Simulation summary

Within r²SCAN, Ir5WTi4 [P4/mmm] is found to have a states at Fermi level with spin-orbit coupling of 0.81 per eV per atom and a cohesive energy with spin-orbit coupling of 6.58 eV/atom.
Within r²SCAN, Sc4PtAg2In [R-3m] is found to have a states at Fermi level with spin-orbit coupling of 0.69 per eV per atom.
Within r²SCAN, GaFe5Hf2B2 [Pbam] is found to have a states at Fermi level with spin-orbit coupling of 0.56 per eV per atom.
Within r²SCAN, Ac5Am [Cmmm] is found to have a states at Fermi level with spin-orbit coupling of 1.20 per eV per atom.
PtPd4Sc5 [P4/mmm] was studied in r²SCAN, where its states at Fermi level with spin-orbit coupling equals 0.57 per eV per atom.
Within r²SCAN, Sn6IrY2 [Cmmm] is found to have a states at Fermi level with spin-orbit coupling of 0.39 per eV per atom.
Na3Li4Sn2 [P-3m1] was studied in r²SCAN, where its states at Fermi level with spin-orbit coupling equals 0.27 per eV per atom.
Within r²SCAN, CoMn2Te4 [C2/m] is found to have a states at Fermi level with spin-orbit coupling of 0.37 per eV per atom.
SnNb4C2Se [P-6m2] was studied in r²SCAN, where its states at Fermi level with spin-orbit coupling equals 0.39 per eV per atom.
Within r2SCAN+rVV10, IrRa4I4 [C2/m] is found to have a states at Fermi level with spin-orbit coupling of 0.30 per eV per atom.
Within r²SCAN, Pt6MnGe [P4/mmm] is found to have a states at Fermi level with spin-orbit coupling of 0.68 per eV per atom.
Within r2SCAN+rVV10, ScZnTe [R-3m] is found to have a states at Fermi level with spin-orbit coupling of 0.26 per eV per atom.
SnTiCu2 [Pmmn] was studied in r²SCAN, where its states at Fermi level with spin-orbit coupling equals 0.60 per eV per atom.
Within r²SCAN, La5ZnSn3 [P63/mcm] is found to have a states at Fermi level with spin-orbit coupling of 0.75 per eV per atom.
Within r²SCAN, Ga2Pt4HfY [P-6m2] is found to have a states at Fermi level with spin-orbit coupling of 0.43 per eV per atom.
Within r²SCAN, Ni4Ti2HfAs4 [Pm] is found to have a states at Fermi level with spin-orbit coupling of 0.23 per eV per atom.